Simulation summary

With r2SCAN, we obtain for the (311) surface plane of Ca6VO8 (Fm-3m) (remark: may be polar) a γ_surf of 1.29 J m-2.
Calculations on the (101) surface plane of fct CoPt with r2SCAN yield a γ_surf of 1.83 J m-2.
Calculations on the (31-1) surface plane of Sr2ZnTeO6 (C2/m) with r2SCAN yield a γ_surf of 1.15 J m-2.
Calculations on the (131) surface of Ti5Sb (Cmmm) with r2SCAN yield a γ_surf of 1.60 J m-2.